Compound	System	Functional	d_P-Ge (new bond, final state) [Å]	d_H-Ge (new bond, final state) [Å]
otherwise H-covered Ge(001)-2×1	reaction PH2C(CH3)3(g) → PHC(CH3)3* + H* (dissociative adsorption) at the two atoms of one dimer (bare Ge and bare Ge), 2.56 nm² cell	r2SCAN+rVV10	2.32	1.54